First-principles data

compound, symmetry, method, result
As2Se2S, C2/m, r2SCAN+rVV10, "n-type DOS effective mass 0.59 m_e; conduction band effective density of states Nc at 300 K 1.1e+19 per cm³; ΔE to next CB 0.07 eV; hole effective mass mp* 0.56 m_e; m*_DOS,h 1.2 m_e; effective density of states at the valence band edge at 300 K 3.3e+19 per cm³"
In2USnO8, Cmmm, DFT-r2SCAN, E_above_hull 34 meV per atom; cohesive energy Ec 5.31 eV/atom; ρ_calc 7.51 g/cc; formation energy per atom including spin-orbit coupling -2.304 eV/atom